DFT results

Zn3SSeTe (space group No. 156) / r2SCANh / calculated smallest valence-to-conduction band gap at the same k-point: 1.487 eV
WMo4 (space group I4/mmm) / DFT (PBE) / near-Fermi-level density of states (DOS, window half-width ≈ 0.2 eV): 0.941 states/eV per atom